Computed values

Formula, Symmetry, Case, Method, Remark, Result
bixbyite indium sesquioxide, "Ia-3, #206", "Fe_In, S6-symmetric In site, charge +2, 3 unpaired electrons, no free-carrier scattering, 1e20 defects/cm³", HSE06 (partly with r²SCAN force constants) + T-matrix and Boltzmann transport, the same calculation in r2SCAN missed its lab check on dopants that give free carriers; leaves out scattering by the defect's spin or reorientation; the change in the bonds probably reaches beyond the atoms calculated, "avg. phonon-defect scattering rate (ΔM only, f = 0.5 THz) 0.0038 ns⁻¹; avg. phonon-defect scattering rate (ΔM only, f = 1 THz) 0.059 ns⁻¹; avg. phonon-defect scattering rate (ΔM only, f = 1.5 THz) 0.29 ns⁻¹; avg. phonon-defect scattering rate (ΔM only, f = 2 THz) 0.98 ns⁻¹; avg. phonon-defect scattering rate (ΔM only, f = 3 THz) 9.6 ns⁻¹; avg. phonon-defect scattering rate (ΔM only, f = 4 THz) 22 ns⁻¹"
gas-phase ion-pair formation e⁻ + PH2(OMe) → PH(OMe)⁺ + H⁻ + e⁻, -, -, PBE0-D3(BJ)//ωB97X-D3(BJ), not checked against measurements, thermochemical threshold Eth(0 K) 10.58 eV
Si-Si bond cleavage in Si(SiH3)2(OH)-SiH3 (a cluster model of silicon) by HF in aqueous solution, -, "4 added explicit waters, c(etchant) = 1 mol/L, associative path instead of the lowest path located", ωB97M-V/SMD//B3LYP-D4, this method missed its lab check, Gibbs free energy barrier at 25 °C (largest rise from the reactants or any preceding minimum) 93.0 kJ/mol
a-InGaZnO4 cooled at a rate of 270 × 10¹² K/s, -, "O atom (bonded to 2 In and 1 Ga; 3.96 Å from the defect) at interstitial H (charge -1; as H on metal; nearest metals In at 1.8 Å, Zn at 2.0 Å, Zn at 2.5 Å, Ga at 3.2 Å and Zn at 3.2 Å)", LAK on r²SCAN geometries, such values missed their lab check; a learned potential made the glass; usually not the lowest form at this charge; includes a lasting rearrangement of the glass, NQCC C_Q for ¹⁷O 5.23 MHz
3C-SiC, F-43m, "Rh on Si's site, charge +1, no free-carrier scattering", PBEsol (partly with r²SCAN force constants) + T-matrix and Boltzmann transport, "the same calculation in r2SCAN missed its lab check on dopants that give free carriers; the defect's scattering is probably a little low; may not be converged in the phonon mesh; rough, as it's largely extrapolated to long waves; from a small supercell, whose images affect the defect strongly", lattice thermal conductivity (LTC) with 1 × 10^21 defects/cm^3 at T = 300 K 69.1 W/m-K
amorphous oxide with a metal composition of In:Ga:Zn = 1:1:2, -, "O atom (bonded to 1 In, 1 Ga and 1 Zn; 3.88 Å from the defect) at interstitial H (charge -1; as H on metal; nearest metals Zn at 1.7 Å, In at 1.9 Å, Zn at 3.2 Å, Ga at 3.3 Å and Ga at 3.3 Å)", LAK on r²SCAN geometries, such values missed their lab check; a learned potential made the glass; usually not the lowest form at this charge, NQCC C_Q for ¹⁷O 4.99 MHz
*CH2C(O)CHC(CH2)O → *CH2C(O)CHC(CH)O + *H over Rh(211), -, -, rev-vdW-DF2, -, "carbon-hydrogen distance in the activated complex (bond being broken) 1.61 Å; magnitude of the imaginary vibrational wavenumber at the saddle point, slab kept rigid 810 cm-1; transition-state net Bader charge of the adsorbate -0.87 e; zero-point vibrational energy correction to the forward reaction barrier -0.15 eV"
lanthanum-doped wurtzite GaN (8.33% of cation sites), -, "stress-free, Ga44La4N48 SQS supercell, one configuration", HSE06, the same calculation in r2SCAN+rVV10 missed its lab check, ε∞ (E ⊥ c) 5.43; high-frequency relative permittivity ε∞ along c 5.54